Calculated properties

Task: estimate the rev-vdW-DF2 result for SbAlCl$_{6}$ [C2/m] (-1% biaxial strain in the (010) plane).
Answer: volume 29 Å³ per atom

Task: estimate the r2SCAN+D3(BJ) result for TiBrI2 [Ama2] (+3% uniaxial strain along [010]).
Answer: lattice constant a 6.497 Å, lattice constant b 7.242 Å, lattice constant c 11.94 Å, density 4.510 g/cm³, mean distance to the nearest neighbour 2.689 Å and shortest distance from I to its first shell of neighbours 2.783 Å

Q: What does WC give for Ti8C2N3 [C2/m]?
A: The computed band gap is 0.0 eV.

Task: estimate the r²SCAN result for In2BPAs2 [Imm2].
Answer: lattice constant a 3.848 Å, lattice constant b 3.900 Å, lattice constant c 17.65 Å, density 5.281 g/cm³ and mean distance to the nearest neighbour 2.376 Å

Task: estimate the r²SCAN result for Ag$_{2}$MgSiTeSe$_{3}$ [Cm].
Answer: formation energy -0.5 eV per atom

Task: estimate the r2SCAN+D3(BJ) result for C$_{2}$H$_{12}$F$_{6}$N$_{6}$Ti [C2/m] (remark: doubtful).
Answer: hole mass (harmonic mean over directions) 2.282 m_e

Q: What does SevenNet-0 (machine-learned potential) give for CsCl-type InRh (-0.5% biaxial strain in the (110) plane)?
A: The energy relative to the unstrained cell is 0.574 meV/atom and the mean in-plane stress, positive in tension is -1.093 GPa.

Task: estimate the GGA-PBEsol result for CdZnCu$_{4}$Ge$_{2}$S$_{2}$Se$_{6}$ [Cm] (at 1.5 GPa).
Answer: computed band gap 0.0 eV

Q: What does HSE06 give for Ni$_{2}$PtFe$_{3}$ [P3m1] (on the lattice of Ru3PtNi2)?
A: The computed band gap is 0.0 eV.

Q: What does r²SCAN give for VNb$_{6}$ [R-3] (+0.75% biaxial strain in the (0001) plane)?
A: The volume is 17 Å³ per atom.

Q: What does HSE06 give for InHgAsSe [R3m]?
A: The computed smallest direct gap is 0.191 eV.

Q: What does r²SCAN give for TaSiC$_{2}$ [P3m1]?
A: The lattice constant a is 3.222 Å, the lattice constant c is 27.33 Å, the density is 7.873 g/cm³ and the mean distance to the nearest neighbour is 1.961 Å.

Q: What does SevenNet-l3i5 (machine-learned potential) give for Sc$_{2}$Mg$_{2}$O$_{5}$ [P6$_{3}$/mmc] (-4.5% uniaxial strain along [1-100])?
A: The volume is 12 Å³ per atom.

Q: What does MS-B86bl give for Ga2IBr [C2/m] (-2.4% biaxial strain in the (001) plane, other dimensions held)?
A: The computed smallest direct gap is 0.970 eV.

Task: estimate the r2SCAN+D3(BJ) result for InAsS [C2/m].
Answer: volume 26 Å³ per atom

Q: What does rev-vdW-DF2 give for Pt$_{2}$ZrSSe$_{5}$ [P3m1]?
A: The density is 7.627 g/cm³, the mean distance to the nearest neighbour is 2.558 Å, the lattice constant a is 3.742 Å, the lattice constant c is 16.31 Å and the mean distance from the Zr site to its 6 nearest neighbours is 2.644 Å.